We ran CCSD(T)//ωB97X-D3(BJ) on Ni(O2CH)2 → Ni(O2CH) + O2CH (gas phase) (remark: not checked against measurements; a ground state's spin is unsure) and found that its BDE at 0 K is 4.35 eV. We ran B2GP-PLYP-D3(BJ)//ωB97X-D3(BJ) on the gas-phase dissociation CoCp(thf) → Co(thf) + Cp (thf: tetrahydrofuran) (remark: not checked against measurements) and found that its BDE at 0 K is 3.73 eV.